crystal  case  method  remark  quadrupole coupling C_Q of ¹¹⁵In [MHz]
a-InGaZnO (In:Ga:Zn = 3:1:2)  In atom (bonded to 6 O; to 5 O without the defect; 2.76 Å from the defect) at interstitial H (charge -1; as a hydroxyl; nearest metals Zn at 2.3 Å, Zn at 2.5 Å, In at 2.8 Å, In at 2.8 Å and Zn at 2.9 Å)  HSE06 on r2SCAN geometries  such values missed their lab check, which had only other elements; a learned potential made the glass; it may ionize in a larger cell; metals trap two of the electrons, and in HSE06 such forms are almost never as stable as charge +1  -363